{"formula": "H2NiO2", "sg": "P-3m1", "case": "2D sheet, 1 ML", "xc": "r2SCAN meta-GGA", "E_vac − E_CBM [eV]": 0.96}